First-principles data

formula  symmetry  case  method  remark  result
RuB  P-6m2  at 3 GPa  HSE12s  -  near-Fermi-level density of states (DOS, window half-width ≈ 0.2 eV) 0.195 states/eV per atom; mean carrier speed at the Fermi energy 9.321 10⁵ m/s
Rb$_4$PtAs$_2$  R$\bar{3}$m, rhombohedral  P = 4.5 GPa  vdW-DF3-opt2  -  near-Fermi-level density of states (DOS, window half-width ≈ 0.2 eV) 0.840 states/eV per atom
Ti$_3$Co$_5$Al$_2$  P4/mmm, tetragonal  under biaxial strain of +2.4% in the (001) plane, other dimensions fixed  WC  -  near-Fermi-level density of states (DOS, window half-width ≈ 0.2 eV) 0.715 states/eV per atom; spin polarization ratio near the Fermi energy 22.03 %; maximum local spin moment 0.975 μB
TaVW6  Cmmm  -  r²SCAN+rVV10  doubtful  near-Fermi-level density of states (DOS, window half-width ≈ 0.2 eV) 0.303 states/eV per atom
KLaTa2O6  Fm-3m  -  LDA  -  near-Fermi-level density of states (DOS, window half-width ≈ 0.2 eV) 0.293 states/eV per atom
Hf$_3$Ru$_4$Zn  R$\bar{3}$m, rhombohedral  (0001) in-plane biaxial strain of +3%  optB88-vdW  -  near-Fermi-level density of states (DOS, window half-width ≈ 0.2 eV) 0.433 states/eV per atom
Hf$_2$Ir$_2$Co$_2$ZnIn  P$\bar{4}$m2, tetragonal  -  MS0  -  near-Fermi-level density of states (DOS, window half-width ≈ 0.2 eV) 0.342 states/eV per atom; spin polarization ratio near the Fermi energy 29.72 %; maximum local spin moment 1.286 μB
MoReSe$_4$  -  2D sheet, uniaxial strain ε$_{xx}$ = +0.5%, x ∥ shortest lattice vector  PBEsol  -  near-Fermi-level density of states (DOS, window half-width ≈ 0.2 eV) 0.439 states/eV per atom; elastic strain energy 0.266 meV/atom; uniaxial stress (tension positive) 0.485 N/m
ScRh$_4$In$_3$  R$\bar{3}$m, rhombohedral  +2.25% shear, axes [1$\bar{1}$00] and [0001]  PBEsol  doubtful: the average over energy may be far from the value at the Fermi level itself, and can even change the other way  near-Fermi-level density of states (DOS, window half-width ≈ 0.2 eV) 0.498 states/eV per atom
Ca$_2$MgPt$_4$Al$_3$  P$\bar{4}$m2, tetragonal  -  TPSS  -  near-Fermi-level density of states (DOS, window half-width ≈ 0.2 eV) 0.456 states/eV per atom
SnInO$_4$  I$\bar{4}$m2, tetragonal  -  optB88-vdW  -  near-Fermi-level density of states (DOS, window half-width ≈ 0.2 eV) 1.267 states/eV per atom
Rh4CuAl3  R-3m  -0.5% uniaxial strain along [1-100]  r2SCAN  -  near-Fermi-level density of states (DOS, window half-width ≈ 0.2 eV) 0.345 states/eV per atom; elastic strain energy 0.276 meV/atom; σ (uniaxial, tension positive) -1.462 GPa
Ag$_4$Au$_4$Al  Cm, monoclinic  (001) in-plane biaxial strain of +1%  HSE06  -  near-Fermi-level density of states (DOS, window half-width ≈ 0.2 eV) 0.243 states/eV per atom; elastic strain energy 1.084 meV/atom; average in-plane stress (σ$_{xx}$ + σ$_{yy}$)/2 (tensile > 0) 0.923 GPa
In$_3$AsSb$_2$  Cm, monoclinic  ε_[010] = +0.8%, uniaxial  PBEsol  -  near-Fermi-level density of states (DOS, window half-width ≈ 0.2 eV) 0.402 states/eV per atom
Cs$_4$PtO$_4$  C2/m, monoclinic  (001) in-plane biaxial strain of +3%  PBEsol  -  near-Fermi-level density of states (DOS, window half-width ≈ 0.2 eV) 1.337 states/eV per atom; elastic strain energy 8.164 meV/atom; average in-plane stress (σ$_{xx}$ + σ$_{yy}$)/2 (tensile > 0) 1.757 GPa
Ta$_6$PdGa  Pm$\bar{3}$, cubic  -  MS-B86bl  -  near-Fermi-level density of states (DOS, window half-width ≈ 0.2 eV) 1.402 states/eV per atom
Zr2MnZn  P4/mmm  at 2.5 GPa  PBEsol  -  near-Fermi-level density of states (DOS, window half-width ≈ 0.2 eV) 0.785 states/eV per atom; mean carrier speed at the Fermi energy 3.390 10⁵ m/s
InAl2N2Sb  P3m1  -  WC  -  near-Fermi-level density of states (DOS, window half-width ≈ 0.2 eV) 0.233 states/eV per atom
MgSiBi$_2$  P4/mmm, tetragonal  -  optB88-vdW  -  near-Fermi-level density of states (DOS, window half-width ≈ 0.2 eV) 0.527 states/eV per atom; mean carrier speed at the Fermi energy 8.860 10⁵ m/s
Mn$_3$FePt$_4$  P4/mmm, tetragonal  -  HISS  not the ground state  near-Fermi-level density of states (DOS, window half-width ≈ 0.2 eV) 0.190 states/eV per atom; spin polarization ratio near the Fermi energy -8.10 %; maximum local spin moment 4.477 μB
NbZr$_2$SiC$_4$  P3m1, trigonal  in the NbTi$_2$SiC$_4$ lattice  LDA  -  near-Fermi-level density of states (DOS, window half-width ≈ 0.2 eV) 0.325 states/eV per atom
MnFePtNi5  Amm2  +2% uniaxial strain along [100]  r2SCAN  -  near-Fermi-level density of states (DOS, window half-width ≈ 0.2 eV) 0.457 states/eV per atom; spin polarization ratio near the Fermi energy -38.63 %; maximum local spin moment 3.692 μB
Ga$_5$N$_2$As$_2$Sb  Cm, monoclinic  -  r2SCAN  -  near-Fermi-level density of states (DOS, window half-width ≈ 0.2 eV) 0.086 states/eV per atom
Hf$_5$Zn$_3$  P4/mmm, tetragonal  (001) in-plane biaxial strain of -1%  r2SCAN  -  near-Fermi-level density of states (DOS, window half-width ≈ 0.2 eV) 0.567 states/eV per atom; average in-plane stress (σ$_{xx}$ + σ$_{yy}$)/2 (tensile > 0) -1.121 GPa
Ni$_2$MoGe$_2$Si$_4$  C222, orthorhombic  -  PBEsol  -  near-Fermi-level density of states (DOS, window half-width ≈ 0.2 eV) 0.579 states/eV per atom
beta-molybdenum digermanide  I4/mmm, tetragonal  -  r2SCAN  -  near-Fermi-level density of states (DOS, window half-width ≈ 0.2 eV) 0.157 states/eV per atom; mean carrier speed at the Fermi energy 4.215 10⁵ m/s
BaLa$_2$Se$_3$  P$\bar{3}$m1, trigonal  -  PBEsol+SOC  -  near-Fermi-level density of states (DOS, window half-width ≈ 0.2 eV) 0.443 states/eV per atom
Li$_6$Cu$_2$In  Immm, orthorhombic  in the Cu$_2$Au$_6$In lattice  PBEsol  -  near-Fermi-level density of states (DOS, window half-width ≈ 0.2 eV) 0.387 states/eV per atom
InMoIr2  P4/mmm  -  LAK  -  near-Fermi-level density of states (DOS, window half-width ≈ 0.2 eV) 0.461 states/eV per atom; mean carrier speed at the Fermi energy 6.640 10⁵ m/s
Ag$_5$Cu$_3$  Amm2, orthorhombic  ε_[010] = -0.8%, uniaxial  PBEsol  -  near-Fermi-level density of states (DOS, window half-width ≈ 0.2 eV) 0.264 states/eV per atom; σ (uniaxial, tension positive) -0.796 GPa
SrRu$_2$Pb$_2$  I4/mmm, tetragonal  in the SrRu$_2$Ge$_2$ lattice  PBEsol+SOC  -  near-Fermi-level density of states (DOS, window half-width ≈ 0.2 eV) 0.528 states/eV per atom
Nb  Im-3m  +1.8% shear strain between [110] and [001]  HSE06  -  near-Fermi-level density of states (DOS, window half-width ≈ 0.2 eV) 1.246 states/eV per atom; mean carrier speed at the Fermi energy 6.720 10⁵ m/s